We ran DFT-PBEsol on LuSi [Cmcm] (remark: without LO-TO splitting) and found that its highest optical phonon frequency at Γ is 369 cm-1. When SbGa3P3As [R3m] is calculated with DFT (LDA), the density of states N(E) averaged over approximately E_F ± 0.2 eV is 0.338 states/eV per atom.